According to hybrid DFT (HSE06), a defect pair of a substitutional molybdenum impurity at the indium site and a substitutional gallium impurity at the indium site in bixbyite indium oxide in No. 206 (charge +2, spin 1/2, on the In site with 6 O at a mean 2.19 Å and the In site with 6 O at a mean 2.19 Å, about C1 symmetry, nucleus: Mo with 6 O at 1.82 to 2.21 Å, part of the defect and with the most spin) (remark: not checked against measurements) has a quadrupole coupling eQVzz/h of ⁹⁵Mo of -2.75 MHz and a field-gradient asymmetry η of 0.32.